Computed values

formula; symmetry; theory; Fermi-level DOS projected onto Sc 3d orbitals (per eV per Sc atom); Fermi-level DOS projected onto Ni 3d orbitals (per eV per Ni atom); Fermi-level DOS projected onto Pd 4d orbitals (per eV per Pd atom)
tetragonal Pd4NiSc5; P4/mmm; r²SCAN; 0.63; 0.47; 0.18